| Formula | Symmetry | Case | Theory | Oxygen-17 hyperfine interaction tensor eigenvalue closest to zero [MHz] | Intermediate-magnitude principal value of the ¹⁷O hyperfine tensor [MHz] | ¹⁷O HFC principal value A_ii (greatest in magnitude) [MHz] | Core correction A_1c to the ¹⁷O Fermi-contact hyperfine coupling [MHz] |
|---|---|---|---|---|---|---|---|
| α-quartz SiO2 | P3221 | Hf on Si's site next to interstitial O, charge -1, spin 1/2, about C1 symmetry, nucleus: O with 1 Si at 1.68 Å and 1 Hf at 2.05 Å, part of the defect, 2.05 Å from the atom with the most spin | DFT-HSE06 | 50.7 | 52.2 | -173 | 64.5 |